- reaction Rh(Me-amd)* → Rh* + Me-amd* on Rh(111), Me-amd: N,N'-dimethylacetamidinate: rev-vdW-DF2 (remark: the saddle has no imaginary mode on a rigid slab) Rh-N bond length in the transition state (breaking bond) 2.93 angstrom, transition-state net Bader charge of the adsorbate -0.26 e, ZPE correction to E<sub>a</sub>,fwd -0.02 eV
- 0.25 ML O(hcp)/Ru(0001)-(2×2), surface Ru atom (bonded to 9 Ru, and to O of the adsorbate; 1.2 Å below the adsorbate-free surface's top heavy atom) beside intact adsorbed O3, θ = 0.99 nm⁻²: PBEsol ΔSCF on r2SCAN+rVV10 geometries (remark: at best metastable, as a reacted form is lower) Ru 3d5/2 binding energy (referenced to the Fermi level, calibrated to one measured line) 279.96 eV, XPS chemical shift of Ru 3d5/2 from the substrate component -0.04 eV
- SiF⁻ + Br dissociation channel of electron attachment to an isolated SiFBr molecule: PBE0-D3(BJ)//ωB97X-D3(BJ) (remark: not checked against measurements) thermochemical threshold at 0 K 2.96 eV
- isolated Pb adatom on free-standing graphene containing a Stone-Wales defect: RPBE on r2SCAN+rVV10 geometries (remark: not checked against measurements) penetration barrier through the sheet from the landing site 8.48 eV
- MoN (Pnma), Ni migration by the vacancy mechanism, on Mo's site, paired with a vacancy of Mo, axes b < c < a, rich limits set by the pure elements or spontaneous vacancies, ignoring other compounds: DFT-r2SCAN (remark: this method missed its lab check; the perfect host can distort, which makes this less sure; diffusion in real samples may be far faster) Q with thermal equilibrium vacancies (Mo-rich limit) 3.16 eV, Q with thermal equilibrium vacancies (N-rich limit) 2.13 eV
- gaseous SiEt(OMe)2, name: ethyldimethoxosilicon: binary-encounter-Bethe (BEB) theory on Hartree-Fock orbitals with an ωB97M-V threshold (remark: not checked against measurements) total electron-impact ionization cross section at 8 eV 0.154 Å², total electron-impact ionization cross section at 10 eV 0.482 Å², total electron-impact ionization cross section at 12 eV 0.777 Å², total electron-impact ionization cross section at 15 eV 2.00 Å², total electron-impact ionization cross section at 20 eV 5.29 Å², total electron-impact ionization cross section at 30 eV 10.7 Å²
- an extra Ru atom in amorphous La2Si2O7, charge +2, mean over cells: DD-PBE0 on r2SCAN geometries (remark: not checked against measurements; a learned potential made the glass) activation barrier for moving 10 Å from the ground-state site 2.92 eV
- a-Ga-Zn-O (cation ratio Ga:Zn = 1:5), O atom (bonded to 1 Ga and 3 Zn; 3.40 Å from the defect) at interstitial H (charge +1; as a hydroxyl; nearest metals Zn at 2.3 Å, Zn at 2.4 Å, Zn at 2.5 Å, Zn at 2.7 Å and Zn at 3.0 Å): DFT-r2SCAN (remark: not checked against measurements; a learned potential made the glass; without the cell's charged background, about 0.2 eV higher per unit of positive charge; with the core hole its sign may differ) initial-state O 1s core-level binding energy shift relative to the O average in the defect-free film 0.60 eV, initial-state chemical shift of the O 1s XPS binding energy from the same atom's defect-free value 0.06 eV
- clean Mo(110), inhibitor layer of chlorotrimethylsilane (bound by SiMe3Cl → SiC3H9* + Cl*), surface cell area 1.54 nm²: rev-vdW-DF2//r2SCAN+rVV10 (remark: r2SCAN+rVV10 missed its lab check on layers' densities and losses; its electronic state is in doubt) θ<sub>sat</sub>, until sites run out or further molecules gain over 0.7 eV less than the first 2.0 molecules per nm²
- zincblende Al<sub>0.75</sub>Sc<sub>0.25</sub>N with 8.33% of the cations replaced by Hf and 8.33% of the anions by C, stress-free, Al<sub>32</sub>Sc<sub>12</sub>Hf<sub>4</sub>C<sub>4</sub>N<sub>44</sub> SQS supercell, one configuration: DFT-r2SCAN (remark: not checked against measurements) ΔE vs. wurtzite (B4) 133.1 meV per formula unit
- substitutional Sb at the Ru site 0.2 Å below the Ru/Si-terminated (110) surface of CsCl-type RuSi, optimized geometry has Sb off its nominal site: rev-vdW-DF2 (remark: this method missed its lab check on pure metals; metastable, as the impurity lies lower away from the site) energy change on replacing one ruthenium atom with antimony drawn from gaseous SbH<sub>3</sub> less 3/2 H<sub>2</sub>, the removed atom going to solid ruthenium -0.28 eV, E<sub>segr</sub> from a like site at 4.2 Å depth to this site (negative if exothermic) -4.25 eV
- first Ga-As hydrolysis transition state (GaAs cluster model Ga(OH)<sub>2</sub>(H<sub>2</sub>O)-AsH<sub>2</sub>, aqueous), 1 further explicit water, in pure water, hydrolysis; at this point: 3 H transfers: B3LYP-D4/C-PCM distance between the central Ga and the leaving As 2.453 angstrom, imaginary frequency magnitude 1114 1/cm
- t-phase ZrO<sub>2</sub> (P42/nmc) with 6.25% Y (cation-site basis) and 1.56% compensating O vacancies (O-site basis), epitaxially strained to the (111) plane of the polar phase at +3% biaxial strain, in its own lowest-energy orientation, single Zr<sub>30</sub>Y<sub>2</sub>O<sub>63</sub> SQS: DFT-r2SCAN (remark: not checked against measurements; the tetragonal cell is distorted, and is tetragonal only on average) smallest pseudocubic lattice constant 5.155 angstrom, intermediate pseudocubic lattice parameter 5.186 angstrom, pseudocubic long-axis length 5.290 angstrom
- gas-phase reaction SiF3(O2CH) → SiHF3 + CO2: ωB97M-V//PBE0-D3(BJ) (remark: not checked against measurements) ΔH‡ (298 K), one step 232.6 kJ mol⁻¹, ΔG‡ (298 K, 1 bar), one step 236 kJ mol⁻¹, ΔG‡ (500 K, 1 bar), one step 237 kJ mol⁻¹, ΔG‡ (700 K, 1 bar), one step 239 kJ mol⁻¹
- the gas-phase dissociative electron attachment e⁻ + AuMe(CNMe) → Au(CNMe) + CH3⁻, CNMe: methyl isocyanide: ωB97M-V//ωB97X-D3(BJ) (remark: not checked against measurements) thermochemical threshold at 0 K 3.43 eV
- InGaZnO<sub>4</sub> in a low-density amorphous state at 5.53 g/cm³, Ga atom (bonded to 5 O at 1.83 to 1.98 Å), defect-free, melt-quenched sample 5: HSE06 on r2SCAN geometries (remark: such values missed their lab check; a learned potential made the glass) C_Q(⁷¹Ga) -7.2 MHz